DFT results

Compound & Space group & Case & Functional & Substitutional energy [eV] \\
\hline
orthorhombic In2AlN2As & Imm2, orthorhombic & Sn-on-In substitution, substitution level 1/10 & MACE-MPA-0 (machine-learned potential) & 0.45 \\